Formula	Space group	Case	Method	Result
AgGaSeTe	Cc	at p = 1.5 GPa	r²SCAN	wavenumber of the lowest-lying optical phonon at the Brillouin zone centre (negative if imaginary) 24.40 1/cm
Cu₃Ga₃SiSe₈	P4̄	-	r²SCAN	wavenumber of the lowest-lying optical phonon at the Brillouin zone centre (negative if imaginary) 59.90 1/cm
Tl2SiCl6	Fm-3m	-	GGA-PBEsol	wavenumber of the lowest-lying optical phonon at the Brillouin zone centre (negative if imaginary) 29.69 1/cm; ⟨ε∞⟩ 4.065; long-wavelength refractive index n∞ averaged over polarisation directions 2.016; signed birefringence (nε − nω) 0.000
CaAlSiN₃	P2₁	-	r²SCAN	wavenumber of the lowest-lying optical phonon at the Brillouin zone centre (negative if imaginary) 183.2 1/cm
IrGaS (iridium gallium sulfide)	Pmn2₁	-	GGA-PBEsol	wavenumber of the lowest-lying optical phonon at the Brillouin zone centre (negative if imaginary) 95.66 1/cm
IF₃	Cmc2₁	at p = 4 GPa	HSE06+D3(BJ)	wavenumber of the lowest-lying optical phonon at the Brillouin zone centre (negative if imaginary) 46.50 1/cm
intermetallic IrIn₂	I4/mcm	-	GGA-PBEsol	wavenumber of the lowest-lying optical phonon at the Brillouin zone centre (negative if imaginary) 64.74 1/cm
SrLa2S2F4	I4/mmm	-1% biaxial strain in the (001) plane	r²SCAN	wavenumber of the lowest-lying optical phonon at the Brillouin zone centre (negative if imaginary) 74.15 1/cm
PbCd₃S₄ (lead cadmium sulfide)	Cm	under biaxial strain of +1% in the (100) plane	r²SCAN	wavenumber of the lowest-lying optical phonon at the Brillouin zone centre (negative if imaginary) 32.40 1/cm
NaBa₄AgC₂O₁₀	I4̄2m	at p = 12 GPa	GGA-PBEsol	wavenumber of the lowest-lying optical phonon at the Brillouin zone centre (negative if imaginary) -32.17 1/cm; ⟨ε∞⟩ 3.982; long-wavelength refractive index n∞ averaged over polarisation directions 1.996; signed birefringence (nε − nω) -0.048
Sr₄AgAs (strontium silver arsenide)	P2/m	in the unit cell of Ba₄AgAs	rVV10	wavenumber of the lowest-lying optical phonon at the Brillouin zone centre (negative if imaginary) 36.15 1/cm
CdS (cadmium sulfide)	P4₂/mnm	ε_[110] = -2.4%, uniaxial	GGA-PBEsol	wavenumber of the lowest-lying optical phonon at the Brillouin zone centre (negative if imaginary) 14.22 1/cm